bare Si0.5Ge0.5(100), with buckled dimers (p(2×2)), N atom (bonded to H and 2 Si, and to Si of the surface) of intact adsorbed SiMe3(NHSiMe3), coverage 0.82 per nm² by r²SCAN on r²SCAN+rVV10 geometries (remark: one random arrangement of the alloy) -> Bader charge of N (ground state) -2.00 e, Bader charge of N (with the core hole, counting its charge) -1.66 e, adsorbate's gain of Bader electrons with the core hole (which overstates the charge transfer) 0.23